Computed values

Mg4 cluster on Ti(0001), minimum-energy piled-up or vertical arrangement
functional: DFT (PBEsol)
remark: the program warned about an electronic state; the slab's magnetism may be an artefact; the heaped form may be barely stable, or a saddle
shortest Mg-Mg bond length in the cluster: 3.08 Å
shortest adsorbate–Ti(surface) distance: 2.80 Å
total Hirshfeld spin moment of the cluster: 0.0 μB
cluster adhesion energy referenced to the unrelaxed gas-phase cluster in its supported shape (positive means bound): 5.64 eV

Mg_4 cluster on H-terminated 4H-SiC(0001) (one H per top-layer Si atom), minimum-energy piled-up or vertical arrangement
functional: r²SCAN+rVV10
shortest Mg-Mg bond length in the cluster: 3.02 Å
shortest adsorbate–H(surface) distance: 3.38 Å
total Bader charge of the cluster: 0.11 e
total Hirshfeld spin moment of the cluster: 0.0 μB
cluster adhesion energy referenced to the unrelaxed gas-phase cluster in its supported shape (positive means bound): 0.32 eV